DFT results

ordered Hf$_{0.5}$Zr$_{0.5}$O$_{2}$ (Pc), oxygen self-interstitial (O$_{i}$), polar orthorhombic phase, Hf and Zr in alternate (001) planes, charge -1, spin 1/2, about C1 symmetry, nucleus: Hf with 7 O at 2.06 to 2.22 Å, 2.07 Å from the atom with the most spin / HSE06 (remark: this charge is never the stable one; the isotropic part lacks core polarization) / ¹⁷⁷Hf isotropic hyperfine parameter a$_{iso}$ -11.5 MHz / b(¹⁷⁷Hf) in A∥ = a + 2b -0.45 MHz
monoclinic HfO2 (P21/c), Mg on Hf's site next to interstitial H, charge 0, spin 1/2, about C1 symmetry, nucleus: Hf with 7 O at 2.06 to 2.17 Å, 2.06 Å from the atom with the most spin / PBEsol on HSE06 geometries (remark: this charge is never the stable one; the isotropic part lacks core polarization) / ¹⁷⁷Hf isotropic hyperfine parameter a$_{iso}$ -18.3 MHz / b(¹⁷⁷Hf) in A∥ = a + 2b 0.53 MHz
HfSiO$_{4}$ (hafnium silicate) (I4$_{1}$/amd), oxygen–hafnium divacancy (V$_{O}$–V$_{Hf}$), charge -3, spin 1/2, about Cs symmetry, nucleus: Hf with 8 O at 2.11 to 2.26 Å, 3.65 Å from the atom with the most spin / r²SCAN on HSE06 geometries (remark: the isotropic part lacks core polarization) / ¹⁷⁷Hf isotropic hyperfine parameter a$_{iso}$ 31.6 MHz / b(¹⁷⁷Hf) in A∥ = a + 2b 2.15 MHz